Computed values

## IrBa6Sb2 (space group P21/c)
r²SCAN+rVV10 results
magnetic moment: 0.11 Bohr magnetons per atom

## Mn6CaGe6 (space group Immm)
r2SCAN results
magnetic moment: 0.00 Bohr magnetons per atom